Calculated properties

## yttrium platinum silicide YPt2Si2 [I4/mmm]
HSE06 results
energy of formation: -1.17 eV/atom

## intermetallic Mg2HfPt3 [P4/mmm]
HSE06 results
energy of formation: -1.05 eV/atom

## Ni4MgSb [C2/m]
MACE-MPA-0 (machine-learned potential) results
remark: doubtful
energy of formation: -0.11 eV/atom

## copper scandium oxide CuSc2O [R3m]
PBEsol results
energy of formation: -1.48 eV/atom

## Zn2F3I [Cm]
PET-MAD-S 1.6+D3(BJ) (machine-learned potential) results
energy of formation: -1.96 eV/atom

## ordered Hf0.5Ti0.5Se3 [Pm]
r²SCAN results
remark: doubtful: it includes the strain energy of another functional's geometry
energy of formation: -1.05 eV/atom

## intermetallic CaTiIr2 [P4/mmm]
MACE-MPA-0 (machine-learned potential) results
energy of formation: -0.64 eV/atom

## CaInSiH [P3m1]
LDA results
energy of formation: -0.32 eV/atom

## CsCdAs [P4/nmm]
PBEsol+D3 results
remark: doubtful: it includes the strain energy of another functional's geometry
energy of formation: -0.43 eV/atom

## In6GaNAs6 [R3m]
r²SCAN results
energy of formation: -0.17 eV/atom

## YInO3 [P63cm]
r2SCAN+D3(BJ)-ATM results
remark: doubtful: it includes the strain energy of another functional's geometry
energy of formation: -2.90 eV/atom

## magnesium bismuth telluride MgBi2Te4 [R-3m]
rVV10 results
energy of formation: -0.39 eV/atom